First-principles data

We ran r2SCAN+rVV10 on the (0001) surface of PbSb2Te4 (space group R-3m) and found that its IP is 5.28 eV.

When RhSbSe (100) (space group P213) is calculated with r2SCAN+rVV10, the IP is 5.06 eV.